cubic Ba2BiScO6 (barium bismuth scandium oxide) (space group Fm-3m, no. 225) by r2SCAN+rVV10 → D_calc 7.10 g cm⁻³, formation energy ΔEcp relative to the most competing phases -111 meV atom⁻¹, cohesive energy (E_coh) 5.56 eV/atom
CsCaPO4 (space group I-4), (110) surface by DFT-r2SCAN → surface formation energy 0.57 J/m²